{"formula": "trigonal Sr2CaTe3", "sg": "P-3m1", "case": "at 300 K", "xc": "r²SCAN+rVV10", "median phonon MFP for thermal transport [nm]": 28, "v_median of heat-carrying phonons [km s⁻¹]": 1.8, "thermal-conductivity-weighted median phonon lifetime [ps]": 15}
{"formula": "tetragonal Ta2FePtSn2", "sg": "I-42d", "case": "at 300 K", "xc": "DFT-r2SCAN", "median phonon MFP for thermal transport [nm]": 77, "v_median of heat-carrying phonons [km s⁻¹]": 2.4, "thermal-conductivity-weighted median phonon lifetime [ps]": 28}
{"formula": "tetragonal BaLa2Se4", "sg": "I-42d", "case": "at 300 K", "xc": "r²SCAN+rVV10", "median phonon MFP for thermal transport [nm]": 13, "v_median of heat-carrying phonons [km s⁻¹]": 2.0, "thermal-conductivity-weighted median phonon lifetime [ps]": 6.0}
{"formula": "anti-rutile Ti2N", "case": "at 300 K", "xc": "DFT-r2SCAN", "median phonon MFP for thermal transport [nm]": 81, "v_median of heat-carrying phonons [km s⁻¹]": 4.0, "thermal-conductivity-weighted median phonon lifetime [ps]": 21}
{"formula": "Cu3AsSeS3", "sg": "Cm", "case": "at 300 K", "xc": "DFT-r2SCAN", "median phonon MFP for thermal transport [nm]": 110, "v_median of heat-carrying phonons [km s⁻¹]": 2.5, "thermal-conductivity-weighted median phonon lifetime [ps]": 39}
{"formula": "18H-SiC", "sg": "P3m1", "case": "at 600 K", "xc": "DFT-r2SCAN", "median phonon MFP for thermal transport [nm]": 160, "v_median of heat-carrying phonons [km s⁻¹]": 6.6, "thermal-conductivity-weighted median phonon lifetime [ps]": 15}
{"formula": "tetragonal Zn3P2S8", "sg": "P-4n2", "case": "at 600 K", "xc": "DFT-r2SCAN", "median phonon MFP for thermal transport [nm]": 40, "v_median of heat-carrying phonons [km s⁻¹]": 2.8, "thermal-conductivity-weighted median phonon lifetime [ps]": 12}
{"formula": "rhombohedral ScP2S6", "sg": "R3", "case": "at 600 K", "xc": "r²SCAN+rVV10", "median phonon MFP for thermal transport [nm]": 16, "v_median of heat-carrying phonons [km s⁻¹]": 2.4, "thermal-conductivity-weighted median phonon lifetime [ps]": 6.0}
{"formula": "tetragonal BaSe2S", "sg": "P-421m", "case": "at 300 K", "xc": "r²SCAN+rVV10", "median phonon MFP for thermal transport [nm]": 14, "v_median of heat-carrying phonons [km s⁻¹]": 1.9, "thermal-conductivity-weighted median phonon lifetime [ps]": 6.7}
{"formula": "tetragonal Hf3Si2", "sg": "P4/mbm", "case": "at 600 K", "xc": "DFT-r2SCAN", "median phonon MFP for thermal transport [nm]": 72, "v_median of heat-carrying phonons [km s⁻¹]": 2.4, "thermal-conductivity-weighted median phonon lifetime [ps]": 36}
{"formula": "rhombohedral ScZr3F15", "sg": "R-3c", "case": "at 600 K", "xc": "DFT-r2SCAN", "median phonon MFP for thermal transport [nm]": 3.1, "v_median of heat-carrying phonons [km s⁻¹]": 2.7, "thermal-conductivity-weighted median phonon lifetime [ps]": 1.0}
{"formula": "monoclinic Se2S", "sg": "C2", "case": "at 600 K", "xc": "r²SCAN+rVV10", "median phonon MFP for thermal transport [nm]": 5.1, "v_median of heat-carrying phonons [km s⁻¹]": 1.9, "thermal-conductivity-weighted median phonon lifetime [ps]": 2.4}
{"formula": "IrSb2", "sg": "P21/c", "case": "at 300 K", "xc": "DFT-r2SCAN", "median phonon MFP for thermal transport [nm]": 96, "v_median of heat-carrying phonons [km s⁻¹]": 2.3, "thermal-conductivity-weighted median phonon lifetime [ps]": 39}
{"formula": "tetragonal AgInTe2", "sg": "P-4m2", "case": "at 300 K", "xc": "r²SCAN+rVV10", "median phonon MFP for thermal transport [nm]": 19, "v_median of heat-carrying phonons [km s⁻¹]": 1.4, "thermal-conductivity-weighted median phonon lifetime [ps]": 15}
{"formula": "β-CdUO4", "case": "at 600 K", "xc": "DFT-r2SCAN", "median phonon MFP for thermal transport [nm]": 11, "v_median of heat-carrying phonons [km s⁻¹]": 2.8, "thermal-conductivity-weighted median phonon lifetime [ps]": 4.6}
{"formula": "Al2GeO4", "sg": "Ama2", "case": "at 600 K", "xc": "DFT-r2SCAN", "median phonon MFP for thermal transport [nm]": 24, "v_median of heat-carrying phonons [km s⁻¹]": 3.2, "thermal-conductivity-weighted median phonon lifetime [ps]": 6.9}
{"formula": "orthorhombic Gd3AlO6", "sg": "Cmc21", "case": "at 600 K", "xc": "DFT-r2SCAN", "median phonon MFP for thermal transport [nm]": 26, "v_median of heat-carrying phonons [km s⁻¹]": 2.8, "thermal-conductivity-weighted median phonon lifetime [ps]": 7.6}
{"formula": "tetragonal BaY2PdO5", "sg": "P4/mbm", "case": "at 300 K", "xc": "DFT-r2SCAN", "median phonon MFP for thermal transport [nm]": 9.0, "v_median of heat-carrying phonons [km s⁻¹]": 2.7, "thermal-conductivity-weighted median phonon lifetime [ps]": 3.9}
{"formula": "monoclinic Cu3TaTeSe2S", "sg": "Cm", "case": "at 600 K", "xc": "DFT-r2SCAN", "median phonon MFP for thermal transport [nm]": 37, "v_median of heat-carrying phonons [km s⁻¹]": 1.8, "thermal-conductivity-weighted median phonon lifetime [ps]": 19}
{"formula": "monoclinic B3AsO6", "sg": "C2", "case": "at 300 K", "xc": "DFT-r2SCAN", "median phonon MFP for thermal transport [nm]": 8.1, "v_median of heat-carrying phonons [km s⁻¹]": 4.1, "thermal-conductivity-weighted median phonon lifetime [ps]": 2.3}
{"formula": "orthorhombic LaCoB3O7", "sg": "Cmme", "case": "at 600 K", "xc": "r²SCAN+U", "median phonon MFP for thermal transport [nm]": 4.3, "v_median of heat-carrying phonons [km s⁻¹]": 3.7, "thermal-conductivity-weighted median phonon lifetime [ps]": 2.3}
{"formula": "tetragonal BaSr3Bi2O", "sg": "I4mm", "case": "at 300 K", "xc": "r²SCAN+rVV10", "median phonon MFP for thermal transport [nm]": 23, "v_median of heat-carrying phonons [km s⁻¹]": 1.7, "thermal-conductivity-weighted median phonon lifetime [ps]": 13}
{"formula": "β-ZrSi", "case": "at 600 K", "xc": "DFT-r2SCAN", "median phonon MFP for thermal transport [nm]": 53, "v_median of heat-carrying phonons [km s⁻¹]": 3.9, "thermal-conductivity-weighted median phonon lifetime [ps]": 11}
{"formula": "cubic SrIn2O4", "sg": "Fd-3m", "case": "at 300 K", "xc": "DFT-r2SCAN", "median phonon MFP for thermal transport [nm]": 83, "v_median of heat-carrying phonons [km s⁻¹]": 2.8, "thermal-conductivity-weighted median phonon lifetime [ps]": 23}